Simulation summary

transition-state theory on ωB97M-V//r2SCAN+rVV10 run on amorphous HfO2 surface with an OH density of 6.7 nm⁻², reaction [C4H7O2]* + HfCl4 → Cl* + [C4H7O2]HfCl3* at a full inhibitor layer of butanoic acid (bound by nPrCOOH + OH* → C4H7O2* + H2O; 5.0 per nm²), 1.19 nm² periodic slab, gas held at 10 Pa (remark: not checked against measurements; a higher saddle may lie on the way; an unconfirmed saddle; one patch of a glass that a learned potential made; with estimated vibrations) finished: log k (base 10, k in s⁻¹) for the surface reaction from the adsorbed state at 250 °C = 6.7
transition-state theory on rev-vdW-DF2//r2SCAN+rVV10 run on clean W(110) surface, reaction [C2H6N]* + WF6 → F* + [C2H6N]WF5 at a full inhibitor layer of bis(dimethylamino)dimethylsilane (bound by SiMe2(NMe2)2 → SiC4H12N* + C2H6N*; 1.3 per nm²), 1.48 nm² periodic slab, gas held at 10 Pa (remark: not checked against measurements; a lower path may exist; an unconfirmed saddle; other bonds change too; with estimated vibrations) finished: log10 of the net rate per site in s⁻¹ at 250 °C, for this reaction in the absence of competing ones = 1.2, log10 of the net rate per site in s⁻¹ at 400 °C, for this reaction in the absence of competing ones = 0.8, log10 of the net rate per site in s⁻¹ at 550 °C, for this reaction in the absence of competing ones = 0.5
transition-state theory on rev-vdW-DF2//r2SCAN+rVV10 run on clean Co(0001) surface, reaction [C4H7O]* + Hf(NMe2)4 → NMe2* + [C4H7O]Hf(NMe2)3* (Hf(NMe2)4 = tetrakis(dimethylamido)hafnium) at a full inhibitor layer of butanal (bound by butanal → C4H7O* + ½ H2; 6.1 per nm²), less one molecule per cell,, 1.47 nm² periodic slab, gas held at 10 Pa (remark: not checked against measurements; from a constrained structure, not a true saddle; the reference layer relaxed to a lower form; with estimated vibrations) finished: log k (base 10, k in s⁻¹) for the surface reaction from the adsorbed state at 250 °C = -29.0
r2SCAN+rVV10 run on amorphous SiO2 surface with an OH density of 4.1 nm⁻², Mo(CO)6 adsorbed on a full inhibitor layer of (dimethylamino)dimethyl(octyl)silane (bound by SiMe2(nOct)(NMe2) + H* → SiC10H23* + C2H7N; 2.8 per nm²), slab cell with a surface area of 1.45 nm² (remark: one patch of a glass that a learned potential made; the slab has a lower form) finished: minimum interatomic distance between O of the adsorbed molecule and H of the inhibitor layer = 2.64 Å, elevation of the precursor's Mo above the highest non-hydrogen atom of the undisturbed layer = -2.3 Å, net Bader charge of the adsorbed molecule = -0.05 e